Hf3ZrIn2 intermetallic (space group #164) was studied in revTPSS (remark: doubtful: it includes the strain energy of another functional's geometry), where its ΔH_mix relative to Zr2In (P63/mmc) and Hf2In (P63/mmc) equals 1.191 meV per atom.